Simulation summary

Formula; Symmetry; System; Theory; Remark; Result
α-cristobalite SiO2(101) surface with 4.9 single silanol groups/nm²; -; "reaction O-GaEt(OH)* + H2O → O-Ga(OH)2* + C2H6 (co-reactant's ligand exchange; following O-H* + GaEt3 → O-GaEt2* + C2H6 and then O-GaEt2* + H2O → O-GaEt(OH)* + C2H6; the grafted Ga is bonded to one O and one OH of the surface), 1.63 nm² cell"; transition-state theory on RPBE//r²SCAN+rVV10; "r2SCAN+rVV10 missed its lab check on barriers; a higher saddle may lie on the way"; "log10 of the barrier-crossing rate in s⁻¹ per vacant site from the gas phase at 200 °C and 1 Torr -11.7; log10 of the barrier-crossing rate in s⁻¹ per vacant site from the gas phase at 300 °C and 1 Torr -9.2; log10 of the barrier-crossing rate in s⁻¹ per vacant site from the gas phase at 400 °C and 1 Torr -7.5; base-10 logarithm of the forward reaction rate constant (s⁻¹) from the adsorbed complex at 100 °C -12.2; base-10 logarithm of the forward reaction rate constant (s⁻¹) from the adsorbed complex at 200 °C -6.7; base-10 logarithm of the forward reaction rate constant (s⁻¹) from the adsorbed complex at 300 °C -3.1"
α-CaF2; -; O-Y pair (O_F–Y_Ca), charge 0, atom: O with 1 Y at 2.09 Å and 3 Ca at 2.30 Å, part of the defect; r²SCAN ΔSCF; such values missed their lab check; "O 1s binding energy minus that of oxygen substituting for fluorine in charge state -1 1.32 eV; initial-state O 1s binding-energy shift with respect to the O_F defect with charge -1 1.31 eV; final-state screening term in ΔEB(O 1s) relative to O_F(q = -1) 0.01 eV"
decomposition of adsorbed WOCl4 to adsorbed WOCl3 and adsorbed Cl on silicon-terminated tetragonal WSi2(112) with 6.4 preadsorbed chlorine atoms per square nanometer; -; 1.24 nm² cell; RPBE//rev-vdW-DF2; "the layer has a lower arrangement that the search missed; the surface itself rearranges; may include a further rebuilding of the surface; the clean surface was searched harder than the layer; only an estimate, as no saddle converged; it binds differently on the clean surface; the clean surface's value is doubtful"; change in transition-state energy from the clean surface, with both energies relative to the gas 2.01 eV
O4SiZr; I4_1/amd, No. 141; La-N pair (La_Zr–N_O), charge 0, spin 1, about Cs symmetry, nucleus: O with 1 Si at 1.58 Å, 1 Zr at 2.15 Å and 1 La at 2.47 Å, 2.67 Å from the atom with the most spin; HSE; the ground state is unsure; "¹⁷O HFC principal value Aii (lowest in magnitude) -0.32 MHz; principal component of A(¹⁷O) with the second-largest magnitude 2.36 MHz; ¹⁷O HFC principal value Aii (greatest in magnitude) -4.33 MHz; core contribution to the ¹⁷O Fermi contact term 2.26 MHz"
glassy Nb2O5; -; reaction Nb-O + H2S → Nb-SH + H-O of one molecule with one Nb-O bond, at one 2.01 Å bond picked for a low transition state, with the attacked Nb bonded to 5 O, and the leaving O to 2 Nb at an angle of 151° to the bond; r²SCAN+rVV10; a learned potential made the glass; "calculated gamma-point energy gap of the simulation cell before exposure to the molecule 3.30 eV; calculated band gap Eg of the simulation cell (Γ point, pre-reactive complex) 3.25 eV"
the reaction Si3H8* → SiH3SiH2SiH2* + H* on Ni/Si-terminated NiSi(111) precovered with 1.9 acac per nm²; -; 1.54 nm² cell, acac: acetylacetonate; RPBE//rev-vdW-DF2; -; "activation energy of the reverse reaction from the separately adsorbed products 1.31 eV; ETS relative to the gas-phase reactant 0.81 eV"
rhombohedral perovskite AlLaO3; -; Ca-Hf pair (Ca_La–Hf_Al), in its lowest form at each charge; HSE; "rough, as the host's stress is far from linear; depends on the cell's size; not checked against measurements"; "change in defect formation energy at -1.5% volumetric strain under hydrostatic deformation, charge state 0 248 meV; change in defect formation energy at +1.5% volumetric strain under hydrostatic deformation, charge state 0 -237 meV; ΔE_form (-1% strain, uniaxial stress ∥ [100], q = 0, most stable orientation) 8 meV"
one-third dissociated H2S monolayer on zinc-blende ZnS(110) (one molecule per surface Zn, fragments SH and H); -; gain peak (mostly the S-H stretch of weakly hydrogen-bonded SH bonded to Si and Zn) in the infrared difference spectrum (after less before, reacting groups only, field normal to the surface, 20 cm-1 line width) of the step S-H* + SiMe3(NMe2) → S-SiMe3* + HNMe2, 1.2 nm² cell; r²SCAN+rVV10; the product may have lower forms; ω_harm 2604 cm-1
Cu on Al sites at the coincidence-matched interface of N-terminated wurtzite AlN(000-1) with NiAl(110); -; one solute atom per 0.93 nm², matched at 8:11 surface cells, rotated by 12.4°, AlN strained by 3.7% and -2.7%; r²SCAN; "not checked against measurements; an idealized interface, with no sites tried inside the AlN; the conductor would break within itself first"; bulk-to-free-surface segregation energy of a substitutional solute, bulk NiAl to NiAl fracture surface (negative ⇒ segregation favoured) -0.40 eV
surface reaction N2H4(ads) + I(ads) → NH2NH(ads) + HI(ads) on N-terminated ε-TaN(10-11); -; -; harmonic transition-state theory on r²SCAN+rVV10//rev-vdW-DF2; the same calculation in rev-vdW-DF2 missed its lab check on barriers; "log₁₀(k1/s⁻¹), forward step, per site with θ = 1 for each adsorbed reactant, T = 200 °C -3.5; log₁₀(k1/s⁻¹), forward step, per site with θ = 1 for each adsorbed reactant, T = 300 °C -0.5; log₁₀(k1/s⁻¹), forward step, per site with θ = 1 for each adsorbed reactant, T = 400 °C 1.5; common logarithm of the rate constant of the back reaction in s⁻¹ per site, at 300 °C and unit coverages 8.1"
non-crystalline In–Ga–Zn oxide with [In]:[Ga]:[Zn] = 1:4:1; -; "O atom (of a hydroxyl; neighbours Ga at 1.93 Å (which has 5 O), Zn at 1.99 Å (3 O), In at 2.45 Å (5 O); H at 0.999 Å; 1.0 Å from the defect) at interstitial H (charge -1; as a hydroxyl; nearest metals Ga at 2.4 Å, Zn at 2.5 Å, Ga at 2.8 Å, In at 2.8 Å and Zn at 3.0 Å)"; r²SCAN ΔSCF; "a learned potential made the glass; metals trap two of the electrons, and in HSE06 such forms are almost never as stable as charge +1; without the cell's charged background, about 0.2 eV higher per unit of positive charge"; O 1s chemical shift in binding energy, referenced to the average of all O sites in the defect-free film 0.63 eV
a-InGaO (In:Ga = 1:2); -; "In atom (bonded to 6 O; to 5 O without the defect; 3.68 Å from the defect) at an O vacancy (charge 0; the missing O was bonded to 1 In and 2 Ga; nearest metals Ga at 1.5 Å, In at 1.9 Å, Ga at 2.4 Å, In at 3.2 Å and Ga at 3.6 Å)"; r²SCAN; "not checked against measurements; a learned potential made the glass; with the core hole its sign may differ"; "In 1s binding energy shift without final-state effects, relative to the In average in the defect-free film -0.15 eV; In 1s BE shift (initial state only, same atom, defective minus pristine) -0.08 eV"
monoclinic HfO2; P2_1/c, No. 14; S-Si pair (S_O–Si_Hf), charge +1, spin 1/2, on the O site with 4 Hf at a mean 2.20 Å, about C1 symmetry, nucleus: O with 3 Hf at 2.03 to 2.15 Å, 3.14 Å from the atom with the most spin; HSE; this charge is never the stable one; p-orbital spin population in the atom's PAW sphere 0.019 electrons
wurtzite GaN; -; S-vacancy pair (S_N–Vac_Ga), charge -1, spin 1/2, about C1 symmetry, nucleus: Ga with 4 N at 1.93 to 1.96 Å, 1.93 Å from the atom with the most spin; DD-PBE0 on HSE06 geometries; the isotropic part lacks core polarization; "gallium-69 contact hyperfine constant -97.0 MHz; anisotropic part (A∥ − a_iso)/2 of the ⁶⁹Ga hyperfine interaction 0.97 MHz"
wurtzite GaN with Li on 12.5% of the cation sites and Hf on 25% of the cation sites; -; stress-free, one quasi-random Ga30Hf12Li6N48 cell, lowest unconstrained path found for polarization reversal in 48 formula units; GGA-PBEsol; not checked against measurements; polarization switching barrier 64.0 meV per formula unit
RuCl2(CO)3 adsorbed on Ru(0001) precovered with 13.8 Al per nm²; -; 1.02 nm² cell; rev-vdW-DF2; "an adsorbed state may be short-lived; it may split as it lands"; longest Ru–Cl bond in the adsorbed species 2.75 Å
orthorhombic O3PbZr; -; Bi incorporated on the Pb sublattice (Bi_Pb), on the 4h site with 8 O neighbours at a mean 2.73 Å, in the growth that favours it most, with chemical potentials relative to the elements of 0 eV for Bi and -0.35 eV for Pb; r²SCAN with HSE06 band edges; not checked against measurements; "charge-state +3 formation energy (EF at the VB maximum) -2.54 eV; charge-state +1 formation energy (EF at the VB maximum) -1.93 eV; charge-state -1 formation energy (EF at the VB maximum) 4.61 eV; charge-state -2 formation energy (EF at the VB maximum) 8.07 eV; charge-state -3 formation energy (EF at the VB maximum) 11.28 eV; defect formation energy with EF halfway between the VBM and CBM 0.00 eV"
gaseous CH3CH2N(CH3)CH3; -; 10 Pa in 100 Pa of N2; unimolecular rate theory on CCSD(T)//PBE0-D3(BJ); the same calculation in ωB97M-V missed its lab check on main-group rates; "upper bound on the total one-step unimolecular decomposition rate constant, as log10(k/s⁻¹), at 100 °C -24.7; upper bound on the total one-step unimolecular decomposition rate constant, as log10(k/s⁻¹), at 200 °C -15.5; upper bound on the total one-step unimolecular decomposition rate constant, as log10(k/s⁻¹), at 300 °C -9.3; upper bound on the total one-step unimolecular decomposition rate constant, as log10(k/s⁻¹), at 400 °C -4.9; lower bound on decomposition temperature T_dec, defined by a total one-step unimolecular rate of 0.01 s⁻¹ 490 °C"
C; Fd-3m, No. 227; Al-C pair (Al_C–C_i), charge 0, spin 1/2, about C1 symmetry, nucleus: C with 4 C at 1.48 to 1.60 Å, 2.16 Å from the atom with the most spin; HSE; -; "¹³C isotropic hyperfine parameter a_iso 56.7 MHz; anisotropic ¹³C HFC A_aniso (A∥ = A_iso + 2A_aniso) 5.76 MHz; spin density integrated over the atom's Voronoi cell 0.043 electrons; PAW-sphere s spin population of the atom 0.008 electrons; p-orbital spin population in the atom's PAW sphere 0.024 electrons"
neutral hydrolysis in water of the Hf–O bond in the Hf silicate cluster model Hf(OSiH3)2(OH)–OSiH3; -; 3 further explicit waters, in pure water, hydrolysis; ωB97M-V/C-PCM//B3LYP-D4; "this method missed its lab check; the metal has fewer neighbors than in many solids, so may react far more easily than its film; the metal may hold too few waters; ωB97M-V's barriers on metals are below measured ones; forms with a further bridge, which can be much lower, were left out"; "activation free energy at 25 °C (largest rise from the reactants or any earlier minimum) 75.3 kJ/mol; log10 of the reaction rate per bond in 1/s from the Eyring equation for pure water at 25 °C -0.4"
the reaction Ni(iPr-amd)2(g) + 3 AlH3(N(CH3)3)(g) → NiAl3(s) + 2 CH3CH(CH3)NC(CH3)NC(CH3)CH3(g) + 3 N(CH3)3(g) + 11/2 H2(g); -; iPr-amd: N,N'-diisopropylacetamidinate; r²SCAN+rVV10//rev-vdW-DF2; this method missed its lab check, putting depositions too far uphill; "electronic contribution to the reaction energy -0.48 eV; ΔG at 200 °C with each gas at 1 bar -5.16 eV; ΔG at 300 °C with each gas at 1 bar -6.03 eV; ΔG at 400 °C with each gas at 1 bar -6.91 eV"
aqueous cleavage of the Si-H bond of SiH(NH2)2-H (a cluster model of hydrogen-rich nitride or polysilazane) by water; -; 3 further explicit waters, in pure water, associative path; PBE0-D3(BJ)/SMD//B3LYP-D4; "this method missed its lab check; the change with temperature is unreliable; another path, with a much lower barrier, may be taken instead"; "log10 of the reaction rate per bond in 1/s from the Eyring equation for pure water at 80 °C 2.1; log10 of the reaction rate per bond in 1/s from the Eyring equation for pure water at 160 °C 2.7"
amorphous Al2O3 on amorphous SiO2; -; "O atom (bonded to 3 Al at 1.71 to 1.87 Å; 1.8 Å from the defect's centre; 1.5 Å into the amorphous Al2O3 from the interface) at an O vacancy with added 2 H (charge 0; 2.2 Å into the amorphous Al2O3 from the interface) in a stack"; HSE06 ΔSCF; "atoms' shifts narrowly missed their lab check; one small model of the interface"; O 1s core-electron binding energy shift (ΔCEBE), zeroed at the interior average of the amorphous Al2O3 film without the defect -0.19 eV
bare C54-TiSi2(001); -; "C atom (in C6MoO5; bonded to Mo, and to 2 Si and 2 Ti of the surface) of reacted Mo(CO)6 (split into C6MoO5 (on Si and Ti) and O (on Si and Ti)), coverage 0.64 per nm²"; PBEsol ΔSCF on r²SCAN+rVV10 geometries; "not checked against measurements; the thin slab distorts; the surface is metastable, as it has a lower form; other products may be lower"; C 1s core-level shift (work function of the adsorbate-free surface added) with respect to C bound to O and Mo in gaseous molybdenum hexacarbonyl -6.44 eV
Co; P6_3/mmc, No. 194; interstitial F (F_i), ferromagnetic, most stable site, F next to 6 Co; RPBE; -; "F Bader charge -0.78 e; Bader atomic volume of fluorine 7.6 Å3; local magnetic moment on F 0.10 Bohr magnetons; change in total magnetic moment relative to the perfect crystal 0.5 Bohr magnetons"
beta-Ga2O3; C2/m; Li on Ga's site next to S on O's site, in its lowest form at each charge; r²SCAN; not checked against measurements; "lowest principal elastic dipole moment at charge +2 and EF = Ev (positive sign: defect expands the lattice) 5.1 eV; second-largest principal value of the elastic dipole tensor Pij at q = +2 with the Fermi level at the valence band edge (positive sign for expansion) 13.5 eV; maximum principal elastic dipole, charge +2, EF − E_VBM = 0 (positive for expansion) 27.5 eV"
gallium antimonide (GaSb); F-43m, No. 216; Ga-site Cd in the core of the 90° Ga-core Shockley partial, Burgers vector 1/6⟨112⟩, line along ⟨110⟩, glide plane (111), core structure: glide set, with the double-period reconstruction, one defect per 17.3 Å of line; HSE06 on r²SCAN geometries; "not checked against measurements; includes the potential of a charged line, which depends on the cell; an electronic state is unsure"; ε(+1/-1) − E_VBM,bulk at the core 0.30 eV
reaction Ir(CH2CHCHCH2)(Cp)* → Ir(Cp)* + CH2CHCHCH2* on Ir(211) precovered with 5.5 H per nm²; -; 1.82 nm² cell; optB88-vdW//rev-vdW-DF2; the same calculation in rev-vdW-DF2 missed its lab check on clean surfaces' barriers; "activation energy from the adsorbed reactant 0.19 eV; ETS relative to the gas-phase reactant -3.11 eV; change in transition-state energy from the clean surface, with both energies relative to the gas 1.01 eV"
Si-Si bond of Si(OH)2-Si on an edge of an H-terminated ten-atom silicon cluster (a (100) surface model), oxidized by H2O2 in the presence of NH3 in water; -; 3 further explicit waters, etchant at 1 mol/L, its parts already together, multistep oxidation; ωB97M-V/C-PCM//B3LYP-D4; "this method missed its lab check; the change with temperature is unreliable"; log10 of the pseudo-first-order Eyring rate constant per bond in s⁻¹ at 80 °C and 1 mol/L preassociated etchant 3.0
δ-phase ZnCl2(100); -; reaction Zn* + 2 Cl* + H2O(g) → Zn vacancy + ZnCl(OH)(g) + HCl(g) at a top Zn atom (originally bonded to 4 Cl), 1.82 nm² cell; r²SCAN+rVV10; this method missed its lab check on which materials etch; overall reaction energy per removed atom 3.55 eV
3C-CSi; F-43m, No. 216; Ag incorporated on the Si sublattice (Ag_Si), 3C polytype, charge 0, spin 3/2, about Td symmetry, nucleus: Si with 4 C at 1.89 Å, 5.34 Å from the atom with the most spin, mean of 12 alike; r²SCAN on HSE06 geometries; -; spin density integrated over the atom's Voronoi cell 0.000 electrons
gallium aluminum phosphide (GaAl3P4); P-43m, No. 215; Sn incorporated on the P sublattice (Sn_P), an ordered alloy, with the pure elements as reservoirs; HSE; not checked against measurements; "defect formation energy with EF halfway between the VBM and CBM 3.23 eV; most stable charge state with the Fermi level at midgap -1 e; charge-state +2 formation energy (EF at the VB maximum) 2.75 eV; charge-state +1 formation energy (EF at the VB maximum) 2.81 eV; charge-state 0 formation energy (EF at the VB maximum) 3.32 eV; charge-state -1 formation energy (EF at the VB maximum) 4.38 eV"